Computed values

HSEsol gives BaAu2SnS4 (I222) an atomic volume of 26 Å³/atom.
When Sb2Te3 (rhombohedral, R-3m) is measured, the formation enthalpy is -0.117 eV/atom (298 K). r2SCAN+D4 gives Sb2Te3 (P4/nmm) a formation enthalpy of 0.0 eV/atom.
HSE06+D3 gives InSbTe3 (R3m) a magnetic moment of 0.0 μ_B/atom.
r2SCAN gives K2NaGaP2 (Ibam) a formation enthalpy of -0.6 eV/atom.
r2SCANh gives NaLi2BeAlS4 (P21) an atomic volume of 19 Å³/atom.
PBE gives AuCu3-type YIn3 a magnetic moment of 0.0 μ_B/atom.
HSE06 gives Cs2MgBr4 (P21/m) a calculated lowest direct bandgap of 5.41 eV.
r2SCAN+U predicts that Cs3Co2Fe2O8 (P1) has a density of 4.40 g/cm3.